First-principles data

formula; symmetry; case; theory; result; experiment
NbWMo2Ru2Al2; P-4m2; -; DFT (PBEsol); "lattice parameter a 4.370 Å; cell length c 6.199 Å"; -
Hf2Ni2Sn; P4/mbm; -; DFT (PBE); "lattice parameter a 7.081 Å; cell length c 3.388 Å; density ρ 11.59 g/cc; average distance from each atom to its closest neighbor 2.642 Å; mean nearest-neighbour (NN) distance of tin for a coordination number of 14 3.076 Å"; -
AuGa2; Fm-3m; point defect Sn_Ga, substituted fraction x = 1/16; DFT (r2SCAN); "lattice parameter a 6.140 Å; mean dopant–neighbour distance over the 4 closest atoms 2.732 Å; change in average atomic volume 1.891 %"; -
TiSiO4; Cmmm; -; DFT (PBE); "lattice parameter a 6.297 Å; unit-cell parameter b 6.363 Å; cell length c 2.804 Å; density ρ 4.137 g/cc; average distance from each atom to its closest neighbor 1.840 Å; separation of the closest pair of atoms 1.820 Å"; -
Al2PAs; R3m; biaxially strained by +1.5% in the (0001) plane ({111} in cubic notation); DFT (PBEsol); "lattice parameter a 4.001 Å; cell length c 19.15 Å"; -
GaY3N4; P3m1; -; DFT (PBE); "lattice parameter a 3.764 Å; cell length c 10.83 Å"; -
Pd4S; P-421c; -; DFT (PBE); "lattice parameter a 5.183 Å; cell length c 5.655 Å; density ρ 10.01 g/cc; average distance from each atom to its closest neighbor 2.361 Å; separation of the closest pair of atoms 2.361 Å"; a = 5.115, c = 5.59 Å (tetragonal, Pd4Se type), density 10.27 g/cm³ (single crystal, 298 K)
La3YAs4; I4/mmm; -; DFT (LDA); "lattice parameter a 5.991 Å; cell length c 11.95 Å"; -
Mg5ZnO6; C2/m; F substituting for O (next to 5 Mg and 1 Zn), 1 in 12; DFT (PBE); "lattice parameter a 15.86 Å; unit-cell parameter b 3.051 Å; cell length c 5.282 Å; mean dopant–neighbour distance over the 6 closest atoms 2.253 Å; change in average atomic volume 3.814 %"; -
Ga2AlAs3; P21; Si substituting for As (next to 3 Al and 1 Ga), 1 in 12; DFT (r2SCAN); "lattice parameter a 3.983 Å; unit-cell parameter b 6.620 Å; cell length c 10.56 Å; mean dopant–neighbour distance over the 4 closest atoms 2.414 Å; change in average atomic volume 0.011 %"; -
Mn3Ge; P6_3/mmc; point defect Ga_Ge, substituted fraction x = 1/6; DFT (PBE); "lattice parameter a 5.164 Å; cell length c 4.174 Å; mean dopant–neighbour distance over the 12 closest atoms 2.593 Å; change in average atomic volume 0.192 %"; -
Ti2Ta2Si3Ge; Pm; point defect As_Ge, substituted fraction x = 1/4; DFT (r2SCAN); "lattice parameter a 4.682 Å; unit-cell parameter b 3.527 Å; cell length c 7.572 Å; mean dopant–neighbour distance over the 8 closest atoms 2.762 Å; change in average atomic volume -0.060 %"; -
ZrPtGe; F-43m; point defect Ta_Zr, substituted fraction x = 1/8; DFT (PBEsol); "lattice parameter a 6.119 Å; mean dopant–neighbour distance over the 4 closest atoms 2.573 Å; change in average atomic volume -0.678 %"; -
TeI (tellurium(I) iodide); -; point defect Cl_I (2-fold site) in a sheet, substituted fraction x = 1/16; PBE+D3(BJ); "lattice parameter a 8.023 Å; unit-cell parameter b 9.828 Å; thickness between the outermost atoms 4.783 Å; mean dopant–neighbour distance over the 2 closest atoms 2.894 Å; per-atom area change ΔA/A_0 -0.750 %"; -
K2MgCl4; I4/mmm; -; DFT (PBEsol); "lattice parameter a 4.917 Å; cell length c 15.46 Å; density ρ 2.171 g/cc; average distance from each atom to its closest neighbor 2.637 Å; separation of the closest pair of atoms 2.459 Å"; a = 4.94, c = 15.58 Å (K2NiF4 type)
Pb6SSe3Te2; P3m1; -; DFT (r2SCAN); "lattice parameter a 4.431 Å; cell length c 21.68 Å"; -